{"formula": "aqueous AlCl2(H2O)-OAl(OH)2(H2O) + HF + H3O⁺ reaction (Al–O cleavage, Al2O3 cluster model)", "case": "extra explicit H2O: 3, etchant: 1 mol/L, preassociated, pathway: metal binds incoming ligand first", "xc": "ωB97M-V/C-PCM//B3LYP-D4", "remark": "this method missed its lab check; the change with temperature is unreliable; the metal has fewer neighbors than in many solids, so may react far more easily than its film; the metal may hold too few waters; ωB97M-V's barriers on metals are below measured ones; forms with a further bridge, which can be much lower, were left out", "log10 of the pseudo-first-order Eyring rate constant per bond in s⁻¹ at 80 °C and 1 mol/L preassociated etchant": 5.5}
{"formula": "Si(OH)3-CF3 cluster (modelling a low-k film, as deposited or after a plasma) undergoing Si-C bond cleavage by F⁻ in water", "case": "3 additional explicit water molecules, 1 M etchant, associative mechanism", "xc": "PBE0-D3(BJ)/SMD//B3LYP-D4", "remark": "this method missed its lab check; the change with temperature is unreliable", "per-bond log10 TST rate (rate in s⁻¹) for 1 M etchant at T = 80 °C": 2.4}
{"formula": "acidic H3O⁺-promoted hydrolysis of Ge(OH)3-GeH3 in water breaking the Ge-Ge bond (cluster model of Ge)", "case": "3 additional explicit water molecules, 1 M etchant, associative mechanism", "xc": "PBE0-D3(BJ)/SMD//B3LYP-D4", "remark": "this method missed its lab check; the change with temperature is unreliable; probably too high, as the hydronium must stay beside the bond; ωB97M-V's barriers for Ge and SiGe are far above those from measured etch rates", "per-bond log10 TST rate (rate in s⁻¹) for 1 M etchant at T = 80 °C": -18.7, "per-bond log10 TST rate (rate in s⁻¹) for 1 M etchant at T = 160 °C": -15.0}
{"formula": "aqueous WO2(OH)-OWO2OH + OH⁻ reaction (W–O cleavage, WO3 cluster model)", "case": "hydrolytic pathway, 1 M etchant, 3 added explicit waters", "xc": "ωB97M-V/C-PCM//B3LYP-D4", "remark": "this method missed its lab check; the change with temperature is unreliable; the vibrations don't confirm a saddle; the metal has fewer neighbors than in many solids, so may react far more easily than its film; the metal may hold too few waters; ωB97M-V's barriers on metals are below measured ones; forms with a further bridge, which can be much lower, were left out", "per-bond log10 TST rate (rate in s⁻¹) for 1 M etchant at T = 80 °C": 8.2}
{"formula": "the aqueous cleavage of the Hf-O bond of HfF3-OHf(OH)3 (a cluster model of HfO2) by HF with H3O⁺", "case": "3 further explicit waters, etchant at 1 mol/L, its parts already together, a path on which the metal first binds the new group", "xc": "ωB97M-V/C-PCM//B3LYP-D4", "remark": "this method missed its lab check; the change with temperature is unreliable; the metal has fewer neighbors than in many solids, so may react far more easily than its film; the metal may hold too few waters; ωB97M-V's barriers on metals are below measured ones; forms with a further bridge, which can be much lower, were left out", "log10 of the pseudo-first-order Eyring rate constant per bond in s⁻¹ at 80 °C and 1 mol/L preassociated etchant": 7.4}
{"formula": "cleavage of the Si–O bond by aqueous F⁻ in the Si(OSiH3)F2-OSiH3 cluster model of SiO2", "case": "6 additional explicit water molecules, 1 M etchant, associative mechanism", "xc": "ωB97M-V/C-PCM//B3LYP-D4", "remark": "this method missed its lab check; the change with temperature is unreliable", "per-bond log10 TST rate (rate in s⁻¹) for 1 M etchant at T = 80 °C": 5.4}
{"formula": "the aqueous cleavage of the Si-O bond of Si(CH3)2(OH)-OH (a cluster model of a low-k organosilicate) by water (helped by H3PO4)", "case": "3 further explicit waters, etchant at 1 mol/L, direct path with no adduct", "xc": "PBE0-D3(BJ)/SMD//B3LYP-D4", "remark": "this method missed its lab check; the change with temperature is unreliable", "per-bond log10 TST rate (rate in s⁻¹) for 1 M etchant at T = 80 °C": -1.5, "per-bond log10 TST rate (rate in s⁻¹) for 1 M etchant at T = 160 °C": -0.6}
{"formula": "cleavage of the Ge–Si bond by aqueous F⁻ in the Ge(OH)F2-SiH3 cluster model of SiGe", "case": "3 additional explicit water molecules, 1 M etchant, associative mechanism", "xc": "r2SCAN-D4/SMD//B3LYP-D4", "remark": "this method missed its lab check; the change with temperature is unreliable; ωB97M-V's barriers for Ge and SiGe are far above those from measured etch rates", "per-bond log10 TST rate (rate in s⁻¹) for 1 M etchant at T = 80 °C": -8.5}
{"formula": "the aqueous cleavage of the Ti-N bond of Ti(OOH)(OH)2-NHTi(OH)3 (a cluster model of titanium nitride in peroxide) by HO2⁻ (keeping its O-O bond)", "case": "3 further explicit waters, etchant at 1 mol/L, a path on which the metal first binds the new group", "xc": "LC-ωPBE-D3(BJ)/SMD//B3LYP-D4", "remark": "this method missed its lab check; the change with temperature is unreliable; the metal has fewer neighbors than in many solids, so may react far more easily than its film; the metal may hold too few waters; ωB97M-V's barriers on metals are below measured ones; forms with a further bridge, which can be much lower, were left out", "per-bond log10 TST rate (rate in s⁻¹) for 1 M etchant at T = 80 °C": 6.0}
{"formula": "oxidation of the Si-Si bond in the SiF3-SiF3 cluster (a model for silicon) by the HO2⁻ anion in aqueous medium", "case": "3 additional explicit water molecules, 1 M etchant, stepwise oxidation", "xc": "r2SCAN-D4/SMD//B3LYP-D4", "remark": "this method missed its lab check; the change with temperature is unreliable", "per-bond log10 TST rate (rate in s⁻¹) for 1 M etchant at T = 80 °C": 8.7}
{"formula": "Si-H scission in SiH2(CH3)-H, a cluster model of hydrogen-rich SiC or SiCO, by HF2⁻ in water", "case": "3 additional explicit water molecules, 1 M etchant, associative mechanism", "xc": "ωB97M-V/C-PCM//B3LYP-D4", "remark": "this method missed its lab check; the change with temperature is unreliable", "per-bond log10 TST rate (rate in s⁻¹) for 1 M etchant at T = 80 °C": -0.1}
{"formula": "HCl-mediated Zn–Se bond scission in the ZnSe model cluster Zn(OH)(H2O)2-SeH in water", "case": "extra explicit H2O: 3, etchant: 1 mol/L, preassociated, pathway: metal binds incoming ligand first", "xc": "LC-ωPBE-D3(BJ)/SMD//B3LYP-D4", "remark": "this method missed its lab check; the change with temperature is unreliable; the metal has fewer neighbors than in many solids, so may react far more easily than its film; the metal may hold too few waters; ωB97M-V's barriers on metals are below measured ones", "log10 of the pseudo-first-order Eyring rate constant per bond in s⁻¹ at 80 °C and 1 mol/L preassociated etchant": 4.3}
{"formula": "wet-etch step in which OH⁻(aq) breaks the Ge-Ge bond of Ge(SiH3)2(OH)-GeH3 (cluster model of SiGe)", "case": "3 additional explicit water molecules, 1 M etchant, associative mechanism", "xc": "ωB97M-V/C-PCM//B3LYP-D4", "remark": "this method missed its lab check; the change with temperature is unreliable; ωB97M-V's barriers for Ge and SiGe are far above those from measured etch rates", "per-bond log10 TST rate (rate in s⁻¹) for 1 M etchant at T = 80 °C": 0.6}
{"formula": "the aqueous cleavage of the Si-Si bond of Si(OH)3-Si(SiH3)(GeH3)2 (a cluster model of SiGe) by OH⁻", "case": "3 further explicit waters, etchant at 1 mol/L, associative path", "xc": "r2SCAN-D4/SMD//B3LYP-D4", "remark": "this method missed its lab check; the change with temperature is unreliable", "per-bond log10 TST rate (rate in s⁻¹) for 1 M etchant at T = 80 °C": 4.4}
{"formula": "water-induced Si–F scission in Si(OH)3-F under aqueous conditions", "case": "in neat water with 2 additional explicit waters, associative route", "xc": "PBE0-D3(BJ)/SMD//B3LYP-D4", "remark": "this method missed its lab check; the change with temperature is unreliable", "lg(k/s⁻¹) per bond from Eyring theory in pure H2O at 80 °C": 0.2, "lg(k/s⁻¹) per bond from Eyring theory in pure H2O at 160 °C": 0.8}
{"formula": "Mo-O hydrolysis step in acidic wet etching of MoO3 (modeled by the MoO2(OH)-OMoO2OH cluster) with aqueous H3O⁺", "case": "hydrolytic pathway, 1 M etchant, 3 added explicit waters", "xc": "ωB97M-V/C-PCM//B3LYP-D4", "remark": "this method missed its lab check; the change with temperature is unreliable; the metal has fewer neighbors than in many solids, so may react far more easily than its film; the metal may hold too few waters; ωB97M-V's barriers on metals are below measured ones; forms with a further bridge, which can be much lower, were left out", "per-bond log10 TST rate (rate in s⁻¹) for 1 M etchant at T = 80 °C": 5.9, "per-bond log10 TST rate (rate in s⁻¹) for 1 M etchant at T = 160 °C": 5.3}